compound & system & theory & remark & result \\
\hline
a-In-Ga-O (cation ratio In:Ga = 1:2) & O atom (bonded to 3 In; 2.77 Å from the defect) at an O vacancy holding two H (charge 0; as two H on metals; the missing O was bonded to 2 Ga; nearest metals Ga at 1.7 Å, Ga at 1.9 Å, Ga at 2.6 Å, In at 3.4 Å and In at 3.5 Å) & r2SCAN & such values missed their lab check; a learned potential made the glass; includes a lasting rearrangement of the glass & ¹⁷O NMR quadrupolar coupling parameter C_Q 5.43 MHz; η (EFG) 0.17 \\
amorphous Ga-Zn oxide (Ga:Zn = 1:2) & O atom (bonded to 1 Ga and 3 Zn; 2.93 Å from the defect) at an O vacancy holding two H (charge +2; as one H on metal and a hydroxyl; the missing O was bonded to 1 Ga and 3 Zn; nearest metals Zn at 1.7 Å, Zn at 2.0 Å, Zn at 2.9 Å, Ga at 3.0 Å and Zn at 3.1 Å) & LAK on r2SCAN geometries & such values missed their lab check; a learned potential made the glass; includes a lasting rearrangement of the glass; the sign means little, as η is near 1 & ¹⁷O NMR quadrupolar coupling parameter C_Q 3.50 MHz \\
a-In–Ga–Zn–O with cation ratio In:Ga:Zn = 2:1:2 & O atom (bonded to 2 In, 1 Ga and 1 Zn; 2.60 Å from the defect) at interstitial H (charge -1; as H on metal; nearest metals Zn at 1.6 Å, Ga at 1.8 Å, In at 2.8 Å, In at 3.1 Å and In at 3.3 Å) & HSE06 on r2SCAN geometries & such values missed their lab check; a learned potential made the glass; usually not the lowest form at this charge & ¹⁷O NMR quadrupolar coupling parameter C_Q -2.90 MHz \\
amorphous In-Ga-Zn oxide (In:Ga:Zn = 10:1:1) & O atom (bonded to 2 In, 1 Ga and 1 Zn; 3.03 Å from the defect) at an O vacancy (charge 0; the missing O was bonded to 3 In and 1 Ga; nearest metals Ga at 1.7 Å, In at 1.9 Å, In at 2.4 Å, In at 2.9 Å and In at 3.5 Å) & r2SCAN & such values missed their lab check; a learned potential made the glass & ¹⁷O NMR quadrupolar coupling parameter C_Q 3.13 MHz; η (EFG) 0.74 \\
amorphous In-Zn oxide (In:Zn = 5:1) & O atom (bonded to 4 In at 2.10 to 2.42 Å), defect-free, quenched sample 5 & r2SCAN with semicore states & such values missed their lab check; a learned potential made the glass & ¹⁷O NMR quadrupolar coupling parameter C_Q 2.45 MHz \\
a-In–Ga–Zn–O with cation ratio In:Ga:Zn = 1:1:4 & O atom (of a hydroxyl; neighbours Zn at 2.07 Å (which has 5 O), In at 2.25 Å (4 O), In at 2.27 Å (6 O); H at 0.984 Å; 0.98 Å from the defect) at an O vacancy holding two H (charge +2; as one H on metal and a hydroxyl; the missing O was bonded to 2 In and 2 Zn; nearest metals In at 1.9 Å, Zn at 2.1 Å, Zn at 2.2 Å, Ga at 3.1 Å and In at 3.2 Å) & LAK on r2SCAN geometries & such values missed their lab check; a learned potential made the glass & ¹⁷O NMR quadrupolar coupling parameter C_Q -4.75 MHz; η (EFG) 0.50 \\
a-In-Zn-O (cation ratio In:Zn = 2:1) & O atom (bonded to 3 In and 2 Zn; 3.07 Å from the defect) at an O vacancy (charge +2; the missing O was bonded to 3 In and 1 Zn; nearest metals Zn at 2.0 Å, In at 2.4 Å, In at 2.5 Å, In at 2.6 Å and In at 3.3 Å) & r2SCAN & such values missed their lab check; a learned potential made the glass & ¹⁷O NMR quadrupolar coupling parameter C_Q -2.51 MHz; η (EFG) 0.71 \\
a-In–Ga–Zn–O with cation ratio In:Ga:Zn = 1:4:1 & O atom (bonded to 1 In, 1 Ga and 2 Zn; 3.90 Å from the defect) at interstitial H (charge +1; as a hydroxyl; nearest metals Ga at 2.4 Å, Ga at 2.4 Å, Zn at 2.4 Å, Ga at 2.8 Å and Zn at 3.1 Å) & LAK on r2SCAN geometries & such values missed their lab check; a learned potential made the glass & ¹⁷O NMR quadrupolar coupling parameter C_Q 1.79 MHz \\
a-In–Ga–Zn–O with cation ratio In:Ga:Zn = 3:2:1 & O atom (of a hydroxyl; neighbours Ga at 2.04 Å (which has 5 O), In at 2.19 Å (6 O), In at 2.27 Å (4 O); H at 0.983 Å; 0.98 Å from the defect) at interstitial H (charge -1; as a hydroxyl; nearest metals Ga at 2.5 Å, Ga at 2.6 Å, Ga at 2.6 Å, In at 2.8 Å and In at 2.8 Å) & LAK on r2SCAN geometries & such values missed their lab check; a learned potential made the glass; it may ionize in a larger cell; metals trap two of the electrons, and in HSE06 such forms are almost never as stable as charge +1; includes a lasting rearrangement of the glass & ¹⁷O NMR quadrupolar coupling parameter C_Q -5.36 MHz; η (EFG) 0.37 \\
a-Ga-Zn-O (cation ratio Ga:Zn = 1:1) & O atom (bonded to 3 Ga; to 2 Ga without the defect; 2.78 Å from the defect) at an O vacancy holding one H (charge -1; as H on metal; the missing O was bonded to 2 Ga and 1 Zn; nearest metals Zn at 1.7 Å, Ga at 1.7 Å, Ga at 2.1 Å, Zn at 3.4 Å and Ga at 3.5 Å) & LAK on r2SCAN geometries & such values missed their lab check; a learned potential made the glass; metals trap two of the electrons & ¹⁷O NMR quadrupolar coupling parameter C_Q 5.41 MHz \\
a-In–Ga–Zn–O with cation ratio In:Ga:Zn = 3:1:1 & O atom (bonded to 4 In; 2.65 Å from the defect) at interstitial H (charge -1; as H on metal; nearest metals In at 1.8 Å, In at 2.2 Å, In at 2.8 Å, Ga at 3.6 Å and In at 3.6 Å) & HSE06 on r2SCAN geometries & such values missed their lab check; a learned potential made the glass; the structure isn't a minimum in HSE06; usually not the lowest form at this charge; includes a lasting rearrangement of the glass & ¹⁷O NMR quadrupolar coupling parameter C_Q -1.52 MHz \\
a-In-Zn-O (cation ratio In:Zn = 1:2) & O atom (bonded to 2 In and 2 Zn; 3.02 Å from the defect) at an O vacancy (charge +2; the missing O was bonded to 1 In and 3 Zn; nearest metals Zn at 2.5 Å, In at 2.8 Å, Zn at 2.9 Å, Zn at 3.0 Å and Zn at 3.1 Å) & LAK on r2SCAN geometries & such values missed their lab check; a learned potential made the glass & ¹⁷O NMR quadrupolar coupling parameter C_Q 2.32 MHz \\
a-Ga-Zn-O (cation ratio Ga:Zn = 5:1) & O atom (bonded to 3 Ga at 1.85 to 1.96 Å), quenched structure 6, no defects & r2SCAN with semicore states & such values missed their lab check; a learned potential made the glass & ¹⁷O NMR quadrupolar coupling parameter C_Q 3.54 MHz \\
glassy InGaZnO4 & O atom (bonded to 1 Ga and 2 Zn; 3.58 Å from the defect) at interstitial H (charge -1; as H on metal; nearest metals Ga at 1.7 Å, Zn at 1.7 Å, Zn at 2.7 Å, Ga at 3.3 Å and Ga at 3.3 Å) & HSE06 on r2SCAN geometries & such values missed their lab check; a learned potential made the glass; usually not the lowest form at this charge; includes a lasting rearrangement of the glass & ¹⁷O NMR quadrupolar coupling parameter C_Q 5.67 MHz \\
amorphous Ga-Zn oxide (Ga:Zn = 1:5) & O atom (neighbours Ga at 1.91 Å (which has 3 O), Zn at 2.00 Å (4 O), Zn at 2.00 Å (4 O), Zn at 2.17 Å (4 O); 2.48 Å from the defect) at an O vacancy (charge 0; the missing O was bonded to 1 Ga and 3 Zn; nearest metals Ga at 1.4 Å, Zn at 1.7 Å, Zn at 2.0 Å, Zn at 2.3 Å and Zn at 3.4 Å) & LAK on r2SCAN geometries & such values missed their lab check; a learned potential made the glass & ¹⁷O NMR quadrupolar coupling parameter C_Q -3.04 MHz; η (EFG) 0.69 \\
amorphous In-Ga oxide (In:Ga = 3:1) & O atom (bonded to 3 In; 2.46 Å from the defect) at interstitial H (charge -1; as a hydroxyl; nearest metals In at 2.5 Å, In at 2.5 Å, In at 2.8 Å, In at 3.0 Å and In at 3.3 Å) & r2SCAN & such values missed their lab check; a learned potential made the glass; it may ionize in a larger cell; metals trap two of the electrons, and in HSE06 such forms are almost never as stable as charge +1; includes a lasting rearrangement of the glass & ¹⁷O NMR quadrupolar coupling parameter C_Q 5.96 MHz; η (EFG) 0.01 \\